G0W0@ωB97X-D3(BJ)//ωB97X-D3(BJ) run on gaseous RuOBr2, name: dibromooxoruthenium (remark: not checked against measurements; a ground state's spin is unsure) finished: IE of occupied level 1, numbered from the top with degenerate levels merged = 9.6 eV, IE of occupied level 2, numbered from the top with degenerate levels merged = 10.0 eV, IE of occupied level 3, numbered from the top with degenerate levels merged = 10.9 eV, IE of occupied level 4, numbered from the top with degenerate levels merged = 11.5 eV, IE of occupied level 5, numbered from the top with degenerate levels merged = 11.7 eV, IE of occupied level 6, numbered from the top with degenerate levels merged = 12.3 eV
r2SCAN+rVV10 run on initially clean GaN(10-10) with 3.0 nm⁻² of N replaced, each by 3 Br, surface unit cell of 0.99 nm² (remark: a rebuilt layer, which a real surface needn't reach; from a provisional projection) finished: ICOHP(Br-Ga), mean for added Br bonded to 2 Ga = -4.21 eV, mean Br-Ga bond order (ICOBI) for added Br bonded to 2 Ga = 0.58
rev-vdW-DF2//r2SCAN+rVV10 run on clean GaAs (110), reaction PH3(g) → PH2* + H* (dissociative adsorption; PH2 goes to the In atom and H to the As atom) at two bonded surface atoms (bare In and bare As), surface cell area 1.35 nm² (remark: r2SCAN+rVV10 missed its lab check on barriers) finished: relative energy of the transition state (zero = separated reactants) = 0.83 eV, reverse barrier = 1.17 eV
HSE run on β-Ga2O3 (C2/m), S–vacancy defect pair (S_{O}–V_{O}), first O site 3-coordinate by Ga, mean 1.91 Å, second O site 4-coordinate by Ga, mean 2.01 Å, spin-only moments 1 μB (charge +3) and 0 μB (charge +2) (remark: one charge is never the lowest (negative U); the same atoms are lower as another defect; the pair isn't bound at some charges; the host also self-traps holes; such barriers missed their lab check, and real ones can be far lower) finished: hole capture barrier Eb (classical, CCD, initial charge state q = +2) = 0.11 eV, Marcus hole-capture barrier, q = +2 = 0.12 eV